{"formula": "a-InGaZnO4", "case": "Ga atom (bonded to 4 O; 2.84 Å from the defect) at interstitial H (charge +1; as a hydroxyl; nearest metals Ga at 2.5 Å, In at 2.6 Å, In at 2.8 Å, Zn at 2.8 Å and Ga at 2.8 Å)", "xc": "r2SCAN", "remark": "not checked against measurements; a learned potential made the glass; without the cell's charged background, about 0.2 eV higher per unit of positive charge; with the core hole its sign may differ", "initial-state Ga 1s binding-energy shift (relative to its element's mean in the defect-free film) [eV]": 0.28, "initial-state Ga 1s binding-energy shift (relative to the same atom without the defect) [eV]": 0.12}